Calculated properties

According to r²SCAN, LaPd4In2 (space group I4/mmm) has a lattice constant a of 6.849 Å, a lattice constant c of 5.750 Å, a density of 9.779 g/cm³ and a mean distance to the nearest neighbour of 2.805 Å.

At the r²SCAN level, monoclinic Ta2Ru2NiCo3 (space group C2/m, no. 12) shows a density of states within about 0.2 eV of the Fermi level of 0.849 states/eV per atom.